formula & symmetry & system & theory & remark & result \\
\hline
KCrAs & P4/nmm & - & r²SCAN & - & ρ_calc 3.68 g/cm3; cohesive energy per atom 2.83 eV per atom; DOS at EF 0.39 per eV per atom \\
Cu3TeS3Cl & R3m & - & PBE & - & enthalpy of formation -0.2 eV per atom \\
RbK2PdF5 & P4/mbm & - & r²SCAN & - & shear modulus G 15 GPa; elastic modulus (E) 39 GPa \\
cobalt tetrafluoride (CoF4) & P2_1/c & - & PBE+U & the magnetic order is undecided & largest local moment 2.21 μB; saturation magnetization 0.47 T; energy by which FM order is favored over the best competing order 0.0 meV per magnetic atom \\
CsMgAlSe3 & Cmcm & - & r²SCAN+rVV10 & - & ρ_calc 4.13 g/cm3; energy above the convex hull of competing phases 28 meV per atom; cohesive energy per atom 3.80 eV per atom \\
BaPt & P6_3/mmc & no spin & r²SCAN+rVV10 & - & enthalpy of formation -0.9 eV per atom \\
ordered Cs0.5Rb1.5CN2 & P-3m1 & - & HSE06 & - & calculated band-gap energy 3.6 eV \\
Na2NiSe2 & Cmc21 & - & r²SCAN & - & calculated band-gap energy 0.7 eV \\
LiV2O5 & P1 & element: Li & r²SCAN+U & - & energy above hull after full Li removal 12 meV per atom \\
C3H3S2I & Fmm2 & - & r²SCAN+D4 & - & volume 20 Å^3/atom \\
ordered Hg0.5Cd0.5Te & Cmmm & - & r²SCAN+rVV10 & - & ρ_calc 6.45 g/cm3; cohesive energy per atom 2.05 eV per atom \\
Lu3ScO6 & R-3 & - & HSE06 & - & net magnetization 0.0 Bohr magnetons per atom \\
Y(OH)F2 & Pna2_1 & - & PBE & - & net magnetization 0.0 Bohr magnetons per atom \\
orthorhombic perovskite CaOsO3 & - & - & r²SCAN & the magnetic order is undecided & net magnetization 0.0 Bohr magnetons per atom \\
PbCdO2 & P3_121 & - & r²SCAN+rVV10 & - & ρ_calc 8.43 g/cm3; energy above the convex hull of competing phases 193 meV per atom; cohesive energy per atom 3.63 eV per atom \\
AgRuF7 & C2 & - & r²SCAN & - & enthalpy of formation -1.7 eV per atom \\